DFT results

| Formula | Symmetry | Functional | Remark | Result | experiment |
|---|---|---|---|---|---|
| TeO₃ | P6₃22 | r2SCAN+rVV10 | - | density 6.72 g/cm3; signed distance to the hull of all other phases (positive above) 68 meV per atom; cohesive energy Ec 3.71 eV atom⁻¹ | TeO3 (amorphous, α): density 5.075 g/cm³ (289 K) |
| orthorhombic Ni₂Si (100) deposited on β-Li₃Sb (100) | - | r2SCAN+rVV10 | this method failed a lab check: work of separation | W_sep 2.00 J/m² | - |